First-principles data

## Mg3Al2Si3O12 (Ia-3d)
hybrid DFT (HSE06) results
computed minimum direct band gap: 7.11 eV
expt.: band gap = 8.7 eV (pyrope, 300 K, normal-incidence specular reflectance)

## BaCu2Te2 (Pnma)
hybrid DFT (HSE06) results
computed Eg: 1.24 eV

## TlGaCl6 (P21212)
r2SCAN+rVV10 results
shear modulus G: 5 GPa
Young's modulus E: 13 GPa

## triclinic NaSr6O6F (P1)
DFT (PBEsol) results
magnetization M: 0.00 μ_B/atom

## Ta14NbSn (Cmmm), (010) surface
DFT (r2SCAN) results
specific surface energy: 2.43 J/m2

## thortveitite-type In2Ge2O7 (C2/m), (110) surface
DFT (r2SCAN) results
IP: 7.73 eV

## hexagonal ordered MgSe0.5S0.5 (P-6m2)
r2SCAN+rVV10 results
shear modulus G: 43 GPa
Young's modulus E: 109 GPa

## (010)-oriented monoclinic SrCaLaTaO6 surface (P21)
DFT (r2SCAN) results
specific surface energy: 1.22 J/m2